## Hf2TiNi4Si4 (Immm), neutral Si-on-Ni antisite, 33-atom cell, from the pure elements
OFR2 results
remark: doubtful: it includes the strain energy of another functional's geometry
defect formation energy: 1.83 eV

## AgHg2InTe4 (I-42m), Sb_{Te}, substitution level 1/16
MACE-MPA-0+D3(BJ) (machine-learned potential) results
substitution energy: 0.66 eV

## Ba2CaTeO6, (110)-oriented film, approximately 12 Å thick, with Se on the outermost O sites
HSE results
electron affinity: 3.77 eV

## TiV2Si6 (C222), neutral v_{Si} (next to 5 Si, 1 Ti and 4 V), calculated in a cell of 36 atoms
r²SCAN results
mean outward shift of the defect site's first shell of neighbours: -0.020 Å
largest shift of a host atom: 0.173 Å

## CdO (P3m1), Al_{Cd} (site 2 of 6), substitution level 1/24
r2SCAN+D3(BJ) results
substitution energy: -4.91 eV

## ordered Sr0.5Ca0.5NbO3(100) (I-42m), 11.2-Å-thick slab
r2SCAN+rVV10 results
work function: 2.61 eV

## W2MoVSe8 (Pmm2), neutral Se vacancy (site 4 of 4), 24-atom cell
r²SCAN results
remark: doubtful: the cells may be in different spin or electronic states, so their differences needn't come from the stated change
density of states within about 0.4 eV of the Fermi level: 0.221 states/eV per atom

## Co5Se8 (F-43m)
SevenNet-l3i5 (machine-learned potential) results
shear modulus (Hill average): 15.75 GPa
Young's modulus (Hill average): 42.87 GPa
elastic constant C11: 76.78 GPa
elastic constant C12: 38.80 GPa
elastic constant C44: 13.89 GPa
Poisson's ratio (Hill average): 0.361

## Ca2LaIr(010) (Pnma), 14.4-Å-thick slab
mBEEF results
density of states within about 0.2 eV of the Fermi level: 0.775 states/eV per atom

## NpAs2(100) (P4/nmm), 9.8-Å-thick slab
GGA-PBEsol results
net moment: 0.98 μB/atom

## Hf2S (P63/mmc), Sb_{Hf}, substitution level 1/16
r2SCAN+rVV10 results
density of states within about 0.4 eV of the Fermi level: 0.439 states/eV per atom

## Pt2TeSCl4 (P1)
GLLB-SC results
hole mass (harmonic mean over directions): 1.185 m_e